We ran HSE06 on SrO2 in I4/mmm and found that its calculated smallest direct gap is 4.678 eV.